At the WC level, neutral $\mathrm{V_{In}}$ in Zr$_{2}$Pd$_{2}$Ag$_{2}$InAl [#115] (32 atoms per supercell) shows a DOS near E$_{F}$ (about ±0.4 eV) of 0.503 states/eV per atom.
At the PBEsol level, the YScMn$_{2}$CSi$_{2}$(010) surface [#8] (3.7 Å slab) shows a DOS near E$_{F}$ (about ±0.2 eV) of 0.681 states/eV per atom and a degree of spin polarisation around E$_{F}$ of -7.73 %.
According to r2SCAN, neutral $\mathrm{V_{Sc}}$ in Sc$_{2}$FeAu [#123] (32-atom supercell, referenced to the pure elements) has an E$_{form}$ of 3.24 eV.
At the r2SCAN level, the BaIr$_{2}$Sn$_{2}$(100) surface [#129] (9.1 Å slab) shows a DOS near E$_{F}$ (about ±0.2 eV) of 0.568 states/eV per atom.
According to PET-OMat-S (machine-learned potential), V$_{5}$Al$_{2}$ [#12] has an isotropic shear modulus μ (Hill approximation) of 65.26 GPa, a Hill-averaged Young's modulus of 171.5 GPa, a Poisson's ratio from the Hill-averaged bulk and shear moduli of 0.314, a polycrystalline longitudinal sound velocity of 6.801 km s⁻¹, a polycrystalline transverse sound velocity of 3.541 km s⁻¹ and a Debye temperature from elastic constants of 488.7 K.
According to optB86b-vdW, neutral $\mathrm{Ge_{Ag}}$ (site 1 of 2) in Ag$_{2}$GaGeTe$_{4}$ [#82] (32-atom supercell, referenced to the pure elements) (remark: doubtful: it includes the strain energy of another functional's geometry) has an E$_{form}$ of 0.92 eV.
According to PBEsol, Ba$_{2}$HfFeO$_{6}$ [#225] has a DOS near E$_{F}$ (about ±0.4 eV) of 0.333 states/eV per atom, a degree of spin polarisation around E$_{F}$ of -94.20 % and a highest spin moment of any atom of 1.607 Bohr magnetons.
According to PBEsol, a (001) slab of AgCl (thickness of about 8 Å, with substitution of the outermost Ag by Rb) has an avg. NN distance r$_{NN}$ of 2.782 Å, a thickness between the outermost atoms of 7.509 Å and a distance from a substituent to the closest unsubstituted atom of the slab of 2.915 Å.
According to r2SCAN, $\mathrm{Ba_{W}}$ in C40 WSi$_{2}$ (on 1 of 9 sublattice sites) has a unit-cell parameter a of 4.726 Å, a cell parameter along the c axis of 6.690 Å, a mean distance between the dopant and its 10 nearest neighbours of 2.832 Å and a ΔV/V (per-atom volumes) of 7.566 %.
According to r2SCAN, Mg$_{12}$S$_{10}$TeSe [#5] has an electron band mass of 0.30 m₀.
According to LDA, MgLaCoAl2 [P4/mmm] (remark: doubtful: the average over energy may be far from the value at the Fermi level itself, and can even change the other way) has a DOS near E$_{F}$ (about ±0.4 eV) of 0.441 states/eV per atom.
According to r2SCAN+SOC, the (001) surface of Pt6AuCu5 [Immm] (11.6 Å film) (remark: doubtful: it includes the strain energy of another functional's geometry) has a surface energy of 2.05 J/m^2.